adsorbate-free β-Si3N4(0001), C atom (in C8H12Pt; bonded to H and 2 C, and to N of the surface) of reacted Pt(MeCp)Me3 (split into C9H15Pt (on N and Si) and H (on N)), adsorbate coverage of 0.67 per nm²; r2SCAN ΔSCF on r2SCAN+rVV10 geometries (remark: not checked against measurements; the surface is metastable, as it has a lower form; other products may be lower); core-level C 1s binding-energy shift (relative to C bonded to H, 2 C and Pt in gaseous Pt(MeCp)Me3, C-C 1.43 Å, C-Pt 2.33 Å): 1.60 eV; initial-state part of the C 1s shift (relative to C bonded to H, 2 C and Pt in gaseous Pt(MeCp)Me3, C-C 1.43 Å, C-Pt 2.33 Å): 2.33 eV; final-state (screening) part of the C 1s shift (relative to C bonded to H, 2 C and Pt in gaseous Pt(MeCp)Me3, C-C 1.43 Å, C-Pt 2.33 Å): -0.73 eV
fluorinated monoclinic HfO2(001), with 7.6 bridging F per nm², C atom (bonded to 3 H and C; one of 2 alike) of intact adsorbed Ru(EtCp)2, coverage 0.95 per nm²; r2SCAN ΔSCF on r2SCAN+rVV10 geometries (remark: not checked against measurements; one of several forms of this termination; the surface is metastable, as it has a lower form); core-level C 1s binding-energy shift (relative to C bonded to 3 H and C in gaseous Ru(EtCp)2): -0.37 eV; initial-state part of the C 1s shift (relative to C bonded to 3 H and C in gaseous Ru(EtCp)2): 0.53 eV; final-state (screening) part of the C 1s shift (relative to C bonded to 3 H and C in gaseous Ru(EtCp)2): -0.90 eV
an O vacancy near the interface of orthorhombic HfO2(100) on amorphous Al2O3, 0.8 Å into the orthorhombic HfO2 from interface 1, at a site bonded to 1 Al + 2 Hf; TASK (remark: one site in one model; the same calculation in HSE06 missed its lab check); defect charge transition energy (+2/+1) above the valence band edge of orthorhombic HfO2: 4.09 eV; defect charge transition energy (+1/0) above the valence band edge of orthorhombic HfO2: 4.31 eV; defect charge transition energy (0/-1) above the valence band edge of orthorhombic HfO2: 5.22 eV; defect charge transition energy (-1/-2) above the valence band edge of orthorhombic HfO2: 5.22 eV
dissociation of adsorbed CH3C into CH2C* and H* on Al-terminated NiAl(100); rev-vdW-DF2 (remark: this method missed its lab check); intrinsic activation energy of the surface step, from the adsorbed reactant: 1.30 eV
a-In-Zn-O (cation ratio In:Zn = 2:1), In atom (with a share of the trapped electrons; neighbours O at 2.13, 2.18, 2.20 and 2.23 Å; nearest metal In at 2.85 Å; 1.86 Å from the defect) at an O vacancy holding one H (charge -1; as H on metal; the missing O was bonded to 3 In; nearest metals In at 1.9 Å, In at 2.0 Å, In at 2.7 Å, Zn at 3.0 Å and Zn at 3.1 Å); HSE06 on r2SCAN geometries (remark: such values missed their lab check, which had only other elements; a learned potential made the glass; it may ionize in a larger cell; metals trap two of the electrons, and in HSE06 such forms are almost never as stable as charge +1); ¹¹⁵In NQCC (C_Q): -179 MHz; η_Q: 0.12
gas-phase dissociation SeMe(tBu) → Se(tBu) + CH3; CCSD(T)//ωB97X-D3(BJ) (remark: not checked against measurements); dissociation energy at 0 K: 2.65 eV
amorphous In-Ga-Zn oxide (In:Ga:Zn = 3:2:1), O atom (neighbours Ga at 1.87 Å (which has 4 O), In at 2.18 Å (6 O), In at 2.28 Å (6 O), In at 2.31 Å (6 O)), defect-free, quenched sample 5, 1 eV broadening, energy scale calibrated to ZnO's measured peak; LAK with a full core hole on r2SCAN geometries (remark: not checked against measurements; a learned potential made the glass); peak absorption cross section at the oxygen K edge (1st peak out of 2): 1.24 Mb; σ_peak (O K-edge, 2nd of 2 peaks): 0.82 Mb
amorphous InGaZnO4 (a-InGaZnO4), Zn atom (neighbours O at 1.89, 2.04, 2.07, 2.11 and 2.37 Å; nearest metal Zn at 2.93 Å; 2.5 Å from the defect) at interstitial H (charge +1; as a hydroxyl; nearest metals In at 2.5 Å, Zn at 2.5 Å, Zn at 2.5 Å, Ga at 2.8 Å and Zn at 3.1 Å); HSE06 on r2SCAN geometries (remark: such values missed their lab check; a learned potential made the glass); ⁶⁷Zn quadrupolar coupling constant C_Q: -18.2 MHz; η_Q: 0.15
the transition state in the aqueous cleavage of the Si-H bond of SiH-H on an edge of a ten-atom cage cut from silicon and capped with H, as on a (100) face (a cluster model of silicon) by acid hydrolysis with H3O⁺, 3 further explicit waters, etchant at 1 mol/L, direct path with no adduct; at this point: Si-O forms, Si-H breaks and 2 H transfers; ωB97M-V/SMD//B3LYP-D4; Wiberg bond order (WBO) of the silicon–hydrogen bond to the leaving group: 0.38; net atomic charge of the silicon centre from intrinsic atomic orbitals: 0.48 e; intrinsic atomic orbital (IAO) charge of the departing hydrogen: -0.22 e; WBI of the forming Si–O bond: 0.34
α-quartz germanium dioxide, aluminum incorporated on the germanium sublattice neighboring hafnium incorporated on the germanium sublattice (AlGe–HfGe), charge 0, spin 1/2, about C1 symmetry, nucleus: Al with 4 O at 1.71 to 1.81 Å, part of the defect, 1.81 Å from the atom with the most spin; DD-PBE0 on HSE06 geometries (remark: HSE06, which gave the structure, may spread the hole too far); ²⁷Al quadrupolar coupling constant: 14.4 MHz; spin-up minus spin-down electron count in the atom's Voronoi cell: -0.013 electrons
ferroelectric orthorhombic (Pca2_1) ZrO2(001) sandwiched between short-circuited Co-terminated CoSi2(001) electrodes, 8 cation planes thick, fluorite-type CoSi2 strained to fit the film, abrupt single-domain model, polarization counted from cubic fluorite, polarized from bottom to top, with one O moved from the film's outermost layer into the electrode at the top interface, one per 53 Å², neutral cell; r2SCAN+rVV10 (remark: not checked against measurements); defect-to-bottom-electrode electron transfer (Bader, electrode atoms only): 0.08; electrons transferred from defect to top-electrode atoms (Bader): -0.85; moved-O Bader charge: -1.58 e; z-depth of the moved O relative to the electrode's first metal plane (positive into the electrode): 2.71 Å
wurtzite gallium nitride, iron incorporated on the gallium sublattice neighboring a nitrogen interstitial (Fe_Ga–N_i), charge +2, spin 2, about C1 symmetry, nucleus: Ga with 4 N at 1.93 to 1.96 Å, 3.18 Å from the atom with the most spin; HSE06 (remark: may be spin-contaminated; the isotropic part lacks core polarization); ⁶⁹Ga A-tensor eigenvalue of least magnitude: 6.03 MHz; ⁶⁹Ga principal hyperfine coupling constant (second largest in magnitude): 6.69 MHz; principal value of A(⁶⁹Ga) with the greatest magnitude: 10.2 MHz
titanium carbide (Fm-3m, no. 225), vacancy-assisted osmium migration, C sublattice, paired with V_C, rich limits at the elemental references or the onset of spontaneous vacancy formation, other compounds not considered; r2SCAN (remark: this method missed its lab check; an upper bound; diffusion in real samples may be far faster); Q with thermal equilibrium vacancies (Ti-rich limit): 1.21 eV; Q with thermal equilibrium vacancies (C-rich limit): 2.00 eV
gaseous Hf(OMe)3(OSiMe3), name: trimethoxo(trimethylsiloxo)hafnium; G0W0@ωB97X-D3(BJ)//ωB97X-D3(BJ) (remark: not checked against measurements); BE of occupied level 13 (levels counted from the highest, degeneracies grouped): 15.4 eV; BE of occupied level 14 (levels counted from the highest, degeneracies grouped): 16.1 eV; BE of occupied level 15 (levels counted from the highest, degeneracies grouped): 21.8 eV; BE of occupied level 16 (levels counted from the highest, degeneracies grouped): 21.8 eV; BE of occupied level 17 (levels counted from the highest, degeneracies grouped): 22.7 eV; BE of occupied level 18 (levels counted from the highest, degeneracies grouped): 28.5 eV
inward diffusion of N at the Ir(100) surface, 1.7 N atoms/nm², from its most stable site up to 2.15 Å deep to that 2.15 to 4.3 Å deep; r2SCAN+rVV10 on rescaled rev-vdW-DF2 geometries (remark: not checked against measurements; the real surface reconstructs, unlike this one; the saddle leads to a state with a displaced host atom; not the effective barrier, as the route passes a lower minimum that would trap the atom); transition-state energy relative to the initial state, excluding zero-point energy: 2.48 eV
restructured clean m-ZrO2(001) after adsorption of 8.4 HBr molecules per nm², removal of one surface atom as H2O(g), A = 1.07 nm² per surface cell; HSE06//r2SCAN+rVV10 (remark: not checked against measurements; a rebuilt layer, which a real surface needn't reach; an upper bound); energy required for removal at the least strongly held site found, any ligands being taken from the surface: 0.63 eV
oxygen vacancy with incorporated sulfur near the interface between amorphous HfO2 and the amorphous In2O3 beneath it, distance from interface 1 into the amorphous HfO2: 0.0 Å; r2SCAN (remark: one site in one model; a lower state of another sort isn't counted; a lower structure may be missing; not checked against measurements); dissociation energy for release of a free S atom, defect charge q = +2 in both initial and final states: 2.06 eV; binding energy of S relative to a free S atom (positive if bound), Fermi level at the CBM of amorphous In2O3: 2.29 eV
amorphous Ga2O3, O atom (neighbours Ga at 1.82 Å (which has 4 O), Ga at 1.84 Å (5 O), Ga at 2.34 Å (4 O); 2.8 Å from the defect) at an O vacancy (charge 0; the missing O was bonded to 3 Ga; nearest metals Ga at 1.7 Å, Ga at 1.7 Å, Ga at 2.1 Å, Ga at 3.1 Å and Ga at 3.2 Å); r2SCAN (remark: such values missed their lab check; a learned potential made the glass; the sign means little, as η is near 1); ¹⁷O C_Q: 4.62 MHz; η_Q: 0.86
bilayer of H-WSTe (S-W-Te from the bottom) in AbA BcB stacking, stacking order: bottom → top, anions: uppercase; rev-vdW-DF2 with spin-orbit coupling (remark: not checked against measurements; rough, as the gap is nearly or fully closed); highest valence-band energy minus the top-side vacuum energy, at 0.03 of the way from the Γ point to the K point: -3.362 eV; fraction of the VBM state localized on layer 1 from the bottom: 96 %; fraction of the VBM state localized on layer 2 from the bottom: 4 %; conduction band edge E_c at 0.56 of the Γ–K distance from the zone center, relative to the vacuum level on the upper side: -3.327 eV; layer 1 character of the conduction-band minimum (bottom layer = 1): 4 %; layer 2 character of the conduction-band minimum (bottom layer = 1): 96 %
wurtzite aluminum nitride (P63mc, no. 186), zinc incorporated on the aluminum sublattice neighboring zinc incorporated on the aluminum sublattice (ZnAl–ZnAl), global-minimum configuration found for each charge state; r2SCAN (remark: the spin is unsure; not checked against measurements); P_min (q = +1, E_F at VBM), lowest principal value of the elastic dipole tensor P_ij (P > 0 for expansion): 4.4 eV; middle of the three eigenvalues of the elastic dipole P, charge state q = +1, Fermi level pinned at the VBM, P > 0 for expansion: 9.4 eV; highest elastic dipole principal value for the defect with charge +1, Fermi level at the top of the valence band (expansion positive): 12.2 eV
elementary step C2H5* → C2H4* + H* at the Al/Ru-terminated (110) surface of RuAl; harmonic transition-state theory on optB88-vdW//rev-vdW-DF2 (remark: the same calculation in rev-vdW-DF2 missed its lab check on barriers); 200 °C forward rate constant, log10(k/s⁻¹): 12.5; 300 °C forward rate constant, log10(k/s⁻¹): 12.6; 400 °C forward rate constant, log10(k/s⁻¹): 12.7; log10 of the backward rate constant in site⁻¹ s⁻¹ at 300 °C and unit coverages: 7.7
AlCl3 adsorbed on Al/Co-terminated CoAl(110) precovered with 3.3 PF3 per nm², 0.91 nm² cell; r2SCAN+rVV10//rev-vdW-DF2 (remark: the same calculation in rev-vdW-DF2 missed its lab check on clean surfaces; an adsorbed state may be short-lived; it may split as it lands; the slab's lower magnetic state isn't used); change in E_ads with respect to the pristine surface (positive = less strongly bound): -0.23 eV
a-Ga-Zn-O (cation ratio Ga:Zn = 1:1), Zn atom (bonded to 4 O; 3.26 Å from the defect) at an O vacancy with one H 2.4 Å away (charge -1; as H on metal; the missing O was bonded to 1 Ga and 2 Zn; the metals nearest to the vacant site are Ga at 1.4 Å, Zn at 1.6 Å, Zn at 1.7 Å, Ga at 3.3 Å and Ga at 3.4 Å); r2SCAN (remark: such values missed their lab check; a learned potential made the glass; metals trap two of the electrons); ⁶⁷Zn quadrupolar coupling constant C_Q: 35.7 MHz; η_Q: 0.59
reaction SiH2I2* → SiH2I* + I* on Co/Si-terminated CoSi(100) precovered with 5.1 I per nm², lateral cell area: 1.17 nm²; RPBE//rev-vdW-DF2 (remark: it may split as it lands; the layer rearranges into a higher form than its reference, and a lower one may exist; the search may have missed a lower arrangement of the layer; only an estimate, as no saddle converged; the reactant is unbound in this method, so this means little); intrinsic activation energy of the surface step, from the adsorbed reactant: 2.65 eV
gaseous C3F6, name: hexafluoropropene; G0W0@ωB97X-D3(BJ)//ωB97X-D3(BJ) (remark: not checked against measurements); BE of occupied level 10 (levels counted from the highest, degeneracies grouped): 20.7 eV; BE of occupied level 11 (levels counted from the highest, degeneracies grouped): 21.2 eV; BE of occupied level 12 (levels counted from the highest, degeneracies grouped): 21.5 eV; BE of occupied level 13 (levels counted from the highest, degeneracies grouped): 22.7 eV; BE of occupied level 14 (levels counted from the highest, degeneracies grouped): 24.6 eV; BE of occupied level 15 (levels counted from the highest, degeneracies grouped): 27.1 eV
Ru(C2H5)Cp(CO)2 adsorbed on Ru(10-11); rev-vdW-DF2 (remark: some starts fell apart, so it may be short-lived); d(C–H) in the adsorbate: 1.15 Å
amorphous In-Zn oxide (In:Zn = 5:1), In atom (neighbours O at 2.11, 2.19, 2.24, 2.39 and 2.45 Å; H at 1.77 Å; nearest metal In at 3.30 Å; 1.77 Å from the defect) at an O vacancy holding two H (charge 0; as two H on metals; the missing O was bonded to 2 In and 1 Zn; nearest metals Zn at 1.9 Å, In at 2.2 Å, In at 2.4 Å, Zn at 3.2 Å and In at 3.4 Å); HSE06 on r2SCAN geometries (remark: such values missed their lab check, which had only other elements; a learned potential made the glass; the structure isn't a minimum in HSE06); ¹¹⁵In NQCC (C_Q): -421 MHz; η_Q: 0.15
Ge(100)-(2×1), with one Cl on each dimer atom, etch step (*Ge)GeCl3 + F(g) → *Ge• + GeCl3F(g) (F• breaking the last Ge-Ge back bond; once the site has reacted with 2 Cl2), 1.28 nm² cell; r2SCAN+rVV10 (remark: this method missed its lab check on barriers; includes the strain of a crowded layer; no saddle was found; semilocal DFT tends to lower or remove radicals' barriers); activation energy referenced to the starting configuration of the path: 0.00 eV; overall energy barrier, desorption included (largest energy rise from any state to any later state): 0.33 eV
non-crystalline Na2Si2O5, reaction Na-O + HF → Na-F + H-O of one molecule with one Na-O bond, at one 2.39 Å bond picked as typical, with the attacked Na bonded to 4 O, and the leaving O to 1 Si and 5 Na at angles of 80°, 81°, 105°, 117° and 155° to the bond; r2SCAN on r2SCAN+rVV10 geometries (remark: the same calculation in r2SCAN+rVV10 missed its lab check on reaction energies; a learned potential made the glass; other bonds change too; the search is unsure in glasses with a metal; the molecule falls apart with no barrier); reaction energy ΔE referenced to the isolated molecule and the bare glass, negative if favorable: -0.88 eV
cation-codoped polar orthorhombic HfO2 containing Mg (6.25% of cation sites) and Nb (12.5% of cation sites), unstressed, disorder represented by a single Hf26Nb4Mg2O64 quasirandom cell; r2SCAN (remark: not checked against measurements); unit-cell parameter a: 5.240 Å; b-axis lattice constant: 5.003 Å; lattice parameter c: 5.044 Å
amorphous Al2O3 layer between (110)-oriented tungsten electrodes with an additional 6.2 oxygen atoms per square nanometre, O atom (bonded to 1 Si at 1.66 Å and 3 Al at 1.96 to 2.05 Å; bonded to the added Si; 3.2 Å into the amorphous Al2O3 from the electrode's outer plane) at Si on Al's site (3.1 Å into the amorphous Al2O3 from the electrode's outer plane) in a stack; r2SCAN ΔSCF (remark: atoms' shifts narrowly missed their lab check; one small model of the interface; the stack has a lower, rebuilt form; includes a wider rearrangement of the stack; the oxide's binding energies are probably too high); O 1s BE (vs. E_F, calibrated to one measured line): 533.18 eV
HfSiO4 (I41/amd), Y on Hf's site next to a vacancy of O, charge 0, spin 1/2, about Cs symmetry, nucleus: O with 1 Si at 1.62 Å and 2 Hf at 2.22 to 2.24 Å, 1.62 Å from the atom with the most spin; HSE06 (remark: this charge is never the stable one); local p-channel spin population (PAW-sphere projection): 0.063 electrons